Computed values

[derived from DFT (r2SCAN)] AlPS₂Se₂ (space group C2): band gap of the r2SCAN starting point for G0W0 = 2.63 eV